{"formula": "ordered W0.5Mo0.5Se2", "sg": "P-6m2", "case": "biaxially strained by +4.5% in the (0001) plane, cell otherwise fixed", "xc": "PBE+D3(BJ)", "energy relative to the unstrained structure [meV/atom]": 52.21, "direction-averaged in-plane stress σip (positive for tension) [GPa]": 8.705}
{"formula": "ordered Ge0.25Sn0.75O", "sg": "Cm", "xc": "PBE", "CBM effective mass [m₀]": 0.33}